We ran r2SCAN+rVV10 on a neutral vacancy on the Sn sublattice (V_Sn) (3-fold site) in Sn4As3 (R-3m) (28-site supercell) and found that its near-Fermi-level density of states (DOS, window half-width ≈ 0.4 eV) is 0.342 states/eV per atom. We ran DFT (PBEsol) on a neutral vacancy on the Pt sublattice (V_Pt) in AgPtMg2 (P4/mmm) (32-site supercell) and found that its near-Fermi-level density of states (DOS, window half-width ≈ 0.4 eV) is 0.333 states/eV per atom. When CuMn3As2 (P4mm) is calculated with DFT (PBE), the near-Fermi-level density of states (DOS, window half-width ≈ 0.4 eV) is 0.613 states/eV per atom, the DOS spin polarization near E_F is -26.66 % and the highest spin magnetic moment among all atomic sites is 3.030 Bohr magnetons. When hcp Al (P6_3/mmc) is calculated with DFT-LDA, the near-Fermi-level density of states (DOS, window half-width ≈ 0.4 eV) is 0.416 states/eV per atom. We ran DFT (PBE) on a neutral Mo interstitial (Mo_i) in Fe3Mo3N (Fd-3m) (28-site supercell) (remark: not the ground state) and found that its near-Fermi-level density of states (DOS, window half-width ≈ 0.4 eV) is 0.986 states/eV per atom, its DOS spin polarization near E_F is 0.69 %, its net magnetic moment of the simulation cell (spin only) is 11.41 Bohr magnetons and its highest spin magnetic moment among all atomic sites is 1.497 Bohr magnetons. We ran r2SCAN meta-GGA on substitutional Ir on the Pt site (Ir_Pt) in Ni4Pd2PtMn (P4mm) (substituted fraction x = 1/4) and found that its near-Fermi-level density of states (DOS, window half-width ≈ 0.4 eV) is 0.906 states/eV per atom, its DOS spin polarization near E_F is -55.66 %, its net magnetic moment of the simulation cell (spin only) is 33.33 Bohr magnetons and its highest spin magnetic moment among all atomic sites is 3.835 Bohr magnetons. When substitutional Cr on the Re site (Cr_Re) in ReTi2B2 (P4/mbm) (substituted fraction x = 1/6) is calculated with DFT (PBEsol), the near-Fermi-level density of states (DOS, window half-width ≈ 0.4 eV) is 0.333 states/eV per atom. When substitutional Mn on the Ti site (Mn_Ti) in MoTiTa2C2 (P3m1) (substituted fraction x = 1/4) is calculated with r2SCAN meta-GGA, the near-Fermi-level density of states (DOS, window half-width ≈ 0.4 eV) is 0.402 states/eV per atom, the DOS spin polarization near E_F is 6.77 %, the net magnetic moment of the simulation cell (spin only) is 1.671 Bohr magnetons and the highest spin magnetic moment among all atomic sites is 3.145 Bohr magnetons. We ran SCAN on Al2RhRu (Pm) (remark: doubtful) and found that its near-Fermi-level density of states (DOS, window half-width ≈ 0.4 eV) is 0.322 states/eV per atom. When substitutional As on the Ge site (As_Ge) (site 4 of 5) in PbGe7 (Pmm2) (substituted fraction x = 1/28) is calculated with DFT-LDA, the near-Fermi-level density of states (DOS, window half-width ≈ 0.4 eV) is 0.135 states/eV per atom. When ordered PdSe0.25S1.75 (R3) is calculated with DFT (PBEsol) (remark: doubtful: the average over energy may be far from the value at the Fermi level itself, and can even change the other way), the near-Fermi-level density of states (DOS, window half-width ≈ 0.4 eV) is 0.546 states/eV per atom. When Nb4Ta2C3 (Cm) is calculated with optB88-vdW, the near-Fermi-level density of states (DOS, window half-width ≈ 0.4 eV) is 0.437 states/eV per atom.